Calculated properties

monoclinic ZrO2 (P21/c), Se on O's site, charge -1, spin 1/2, on the O site with 3 Zr at a mean 2.09 Å, about C1 symmetry, nucleus: Zr with 7 O at 2.04 to 2.34 Å and 1 Se at 3.42 Å, 4.03 Å from the atom with the most spin
functional: PBEsol on HSE06 geometries
remark: hardly checked against measurements for such a metal; the orbital term is left out, and may be large; the isotropic part lacks core polarization
⁹¹Zr anisotropic hyperfine coupling constant b (A∥ = a + 2b): 1.33 MHz

HfZrO4 (Pc, #7), Sr–Ti defect pair (Sr_Hf–Ti_Hf), polar orthorhombic phase, Hf and Zr in alternate (001) planes, charge -1, spin 1/2, about C1 symmetry, nucleus: Zr with 7 O at 2.02 to 2.40 Å, 2.1 Å from the atom with the most spin
functional: HSE
remark: this charge is never the stable one; the isotropic part lacks core polarization
⁹¹Zr anisotropic hyperfine coupling constant b (A∥ = a + 2b): 0.87 MHz